Calculated properties

CaAl2C2 (space group P-3m1), -3.6% biaxial strain in the (0001) plane by HSE06 hybrid DFT → theoretical E_g^dir 2.802 eV